First-principles data

| Compound | Symmetry | Method | Result |
|---|---|---|---|
| Lu6Si4O17 | P2/c | r²SCAN | electron DOS effective mass 0.49 m_e; effective density of states for electrons at T = 300 K 8.7e+18 cm^-3; gap to the next-higher conduction band 0.94 eV; hole mass 3.6 m_e; density of states effective mass of holes 7.7 m_e; effective DOS N$_v$ (T = 300 K) 5.3e+20 cm^-3 |
| C$_{26}$H$_{28}$O$_2$S$_4$ | P$\bar{1}$ | r2SCAN+rVV10 | electron DOS effective mass 2.2 m_e; effective density of states for electrons at T = 300 K 8.1e+19 cm^-3; gap to the next-higher conduction band 1.77 eV; hole mass 1.5 m_e; density of states effective mass of holes 3.1 m_e; effective DOS N$_v$ (T = 300 K) 1.4e+20 cm^-3 |
| C$_9$H$_7$NO$_4$Zn | C2/c | r2SCAN+rVV10 | electron DOS effective mass 9.2 m_e; effective density of states for electrons at T = 300 K 7e+20 cm^-3; gap to the next-higher conduction band 0.00 eV; hole mass 5.5 m_e; density of states effective mass of holes 7.3 m_e; effective DOS N$_v$ (T = 300 K) 5e+20 cm^-3 |
| Cl$_4$F$_2$K$_2$V | C2/m | r2SCAN+U | electron DOS effective mass 12 m_e; effective density of states for electrons at T = 300 K 1e+21 cm^-3; energy difference from the first conduction band to the next with the same spin 0.01 eV; hole mass 11 m_e; density of states effective mass of holes 14 m_e; effective DOS N$_v$ (T = 300 K) 1.3e+21 cm^-3 |
| H$_2$KPS$_4$ | I222 | r²SCAN | electron DOS effective mass 1.5 m_e; effective density of states for electrons at T = 300 K 4.6e+19 cm^-3; gap to the next-higher conduction band 1.35 eV; hole mass 1.3 m_e; density of states effective mass of holes 1.5 m_e; effective DOS N$_v$ (T = 300 K) 4.8e+19 cm^-3 |
| BiF$_3$IRb | C2/m | r²SCAN | electron DOS effective mass 6.6 m_e; effective density of states for electrons at T = 300 K 4.3e+20 cm^-3; gap to the next-higher conduction band 0.15 eV; hole mass 0.96 m_e; density of states effective mass of holes 2.8 m_e; effective DOS N$_v$ (T = 300 K) 1.2e+20 cm^-3 |
| OSeSr$_2$ | P2$_1$/c | r2SCAN+rVV10 | electron DOS effective mass 0.38 m_e; effective density of states for electrons at T = 300 K 5.8e+18 cm^-3; gap to the next-higher conduction band 0.42 eV; hole mass 1.4 m_e; density of states effective mass of holes 4.6 m_e; effective DOS N$_v$ (T = 300 K) 2.5e+20 cm^-3 |
| F$_6$GeSn$_2$ | P$\bar{1}$ | r²SCAN | electron DOS effective mass 1.4 m_e; effective density of states for electrons at T = 300 K 4.1e+19 cm^-3; gap to the next-higher conduction band 0.43 eV; hole mass 2.1 m_e; density of states effective mass of holes 3.5 m_e; effective DOS N$_v$ (T = 300 K) 1.6e+20 cm^-3 |
| CoLi$_3$MnNiO$_6$ | C2 | r2SCAN+U | electron DOS effective mass 7.6 m_e; effective density of states for electrons at T = 300 K 5.3e+20 cm^-3; energy difference from the first conduction band to the next with the same spin 0.08 eV; hole mass 3.9 m_e; density of states effective mass of holes 4.7 m_e; effective DOS N$_v$ (T = 300 K) 2.5e+20 cm^-3 |
| F$_6$NaRuTl$_2$ | Fm$\bar{3}$m | r²SCAN | electron DOS effective mass 27 m_e; effective density of states for electrons at T = 300 K 3.6e+21 cm^-3; energy difference from the first conduction band to the next with the same spin 0.96 eV; hole mass 20 m_e; density of states effective mass of holes 14 m_e; effective DOS N$_v$ (T = 300 K) 1.3e+21 cm^-3 |
| Na$_4$Te$_8$UY$_3$ | R$\bar{3}$m | r2SCAN+rVV10 | electron DOS effective mass 1.0 m_e; effective density of states for electrons at T = 300 K 2.7e+19 cm^-3; energy difference from the first conduction band to the next with the same spin 0.00 eV; hole mass 41 m_e; density of states effective mass of holes 15 m_e; effective DOS N$_v$ (T = 300 K) 1.5e+21 cm^-3 |
| CsI$_6$Ta | C2/c | r2SCAN+rVV10 | electron DOS effective mass 3.3 m_e; effective density of states for electrons at T = 300 K 1.5e+20 cm^-3; gap to the next-higher conduction band 0.00 eV; hole mass 1.0 m_e; density of states effective mass of holes 2.0 m_e; effective DOS N$_v$ (T = 300 K) 6.9e+19 cm^-3 |
| orthorhombic RbAgNpS3 | Cmcm | r2SCAN+rVV10 | electron DOS effective mass 7.0 m_e; effective density of states for electrons at T = 300 K 4.7e+20 cm^-3; energy difference from the first conduction band to the next with the same spin 0.00 eV; spin splitting between the conduction band edges 0.81 eV; hole mass 2.9 m_e; density of states effective mass of holes 5.0 m_e |
| LiNa$_3$S$_8$U$_3$ | R$\bar{3}$m | r²SCAN | electron DOS effective mass 7.9 m_e; effective density of states for electrons at T = 300 K 5.6e+20 cm^-3; energy difference from the first conduction band to the next with the same spin 0.00 eV; spin splitting between the conduction band edges 0.86 eV; hole mass 5.8 m_e; density of states effective mass of holes 6.9 m_e |
| DyHBr2 | R3m | r2SCAN+rVV10 | electron DOS effective mass 4.5 m_e; effective density of states for electrons at T = 300 K 2.4e+20 cm^-3; gap to the next-higher conduction band 0.11 eV; hole mass 1.3 m_e; density of states effective mass of holes 1.5 m_e; effective DOS N$_v$ (T = 300 K) 4.8e+19 cm^-3 |
| InCrSnF6 | P3m1 | r2SCAN+U+rVV10 | electron DOS effective mass 1.5 m_e; effective density of states for electrons at T = 300 K 4.4e+19 cm^-3; energy difference from the first conduction band to the next with the same spin 0.31 eV; spin splitting between the conduction band edges 0.85 eV; hole mass 8.6 m_e; density of states effective mass of holes 7.4 m_e |